Simulation summary

Within DFT-PBEsol, Ti2RhPtPb2 (P-6m2) is found to have a formation energy of -0.28 eV/atom.